Simulation summary

We ran HSE06-D3(BJ)//r2SCAN+rVV10 on a neutral Si atom on Ga's site in clean GaAs(001)-c(4×4)β, strained by −3.0% in its plane (1.20 nm² cell) (remark: r2SCAN+rVV10 missed its lab check; its electronic state is in doubt) and found that its segregation energy E(atomic layer 3) − E(atomic layer 9) is -0.94 eV, its E_seg from atomic layer 9 to atomic layer 5 (negative if favourable) is -0.43 eV and its segregation energy from the ninth to the seventh atomic layer (negative if favorable) is -0.24 eV.
We ran rev-vdW-DF2//r2SCAN+rVV10 on a neutral Se atom on P's site in H-covered GaP(001)-2×2 (one H on each dimer, 1.18 nm² cell) (remark: r2SCAN+rVV10 missed its lab check) and found that its segregation energy E(atomic layer 3) − E(atomic layer 9) is -0.23 eV, its E_seg from atomic layer 9 to atomic layer 5 (negative if favourable) is -0.08 eV and its segregation energy from the ninth to the seventh atomic layer (negative if favorable) is -0.09 eV.
We ran HSE06-D3(BJ)//r2SCAN+rVV10 on a neutral Zn atom on Ga's site in clean GaAs(001)-c(4×4)β, strained by −3.0% in its plane (1.20 nm² cell) (remark: r2SCAN+rVV10 missed its lab check; its electronic state is in doubt) and found that its segregation energy E(atomic layer 3) − E(atomic layer 9) is -0.02 eV, its E_seg from atomic layer 9 to atomic layer 5 (negative if favourable) is -0.01 eV and its segregation energy from the ninth to the seventh atomic layer (negative if favorable) is -0.02 eV.
We ran RPBE//r2SCAN+rVV10 on a neutral O atom on P's site in H-covered GaP(001)-2×2 (one H on each dimer, 1.18 nm² cell) (remark: r2SCAN+rVV10 missed its lab check; includes a rearrangement of the surface) and found that its segregation energy E(atomic layer 3) − E(atomic layer 9) is -0.49 eV and its segregation energy from the ninth to the seventh atomic layer (negative if favorable) is -0.08 eV.